Zn incorporated on the Al sublattice (Zn_Al) (site 3 of 4) in Al4TeSeS2 (P3m1) (site fraction 1/16) was studied in LDA, where its energy of substitution equals 0.9 eV.
Within PET-MAD-S 1.6 (machine-learned potential), V substituting for Mo in Mo (Im-3m) (1 in 32) is found to have an energy of substitution of -0.5 eV.
P incorporated on the Si sublattice (P_Si) (site 1 of 10) in GeSi5 (Cm) (site fraction 1/30) was studied in LAK (remark: doubtful: it includes the strain energy of another functional's geometry), where its energy of substitution equals 0.4 eV.
Within SevenNet-l3i5+D3(BJ) (machine-learned potential), P incorporated on the C sublattice (P_C) (4-fold site) in SnSi2C3 (Imm2) (site fraction 1/15) is found to have an energy of substitution of 0.5 eV.
Tl incorporated on the Cs sublattice (Tl_Cs) in elpasolite caesium lithium yttrium chloride (site fraction 1/8) was studied in LDA, where its energy of substitution equals 2.9 eV.
Ge incorporated on the Al sublattice (Ge_Al) in Be2Ir4GaAl (R-3m) (site fraction 1/4) was studied in r2SCAN, where its energy of substitution equals 1.3 eV.
Within PET-OMat-S (machine-learned potential), Cl incorporated on the Te sublattice (Cl_Te) in CdHgSTe (R3m) (site fraction 1/7) is found to have an energy of substitution of -1.3 eV.
Within PBE, Mg substituting for Al (next to 3 As and 1 Sb) in Al2AsSb (R3m) (1 in 14) (remark: doubtful) is found to have an energy of substitution of -0.1 eV.
Within MACE-MPA-0 (machine-learned potential), Sb incorporated on the Sn sublattice (Sb_Sn) (next to 1 S and 5 Se) in TiSn2SSe5 (Cm) (site fraction 1/6) (remark: doubtful: it includes the strain energy of another functional's geometry) is found to have an energy of substitution of 0.5 eV.
Within PET-MAD-S 1.6 (machine-learned potential), In incorporated on the Mo sublattice (In_Mo) in TaMoSe2Te2 (P3m1) (site fraction 1/4) (remark: doubtful: it includes the strain energy of another functional's geometry) is found to have an energy of substitution of 2.5 eV.
Sn substituting for In in InAl3PAs3 (Cm) (1 in 4) was studied in PBEsol (remark: doubtful), where its energy of substitution equals 0.9 eV.
Ga incorporated on the C sublattice (Ga_C) in Cs2PdC2 (P-3m1) (site fraction 1/12) was studied in LDA, where its energy of substitution equals 2.6 eV.
Within PBE, Sn incorporated on the Si sublattice (Sn_Si) in β-carborundum (site fraction 1/27) (remark: doubtful: it includes the strain energy of another functional's geometry) is found to have an energy of substitution of 2.9 eV.
S substituting for As in CuAu-I ordered InGaAs2 (P-4m2) (1 in 16) was studied in PBE, where its energy of substitution equals 0.0 eV.
Within rev-vdW-DF2, As substituting for S in 2H-WS2 (P63/mmc) (1 in 16) is found to have an energy of substitution of 2.2 eV.
Ir incorporated on the Rh sublattice (Ir_Rh) in Li2RhGa (F-43m) (site fraction 1/8) was studied in PET-OMat-S (machine-learned potential), where its energy of substitution equals 0.2 eV.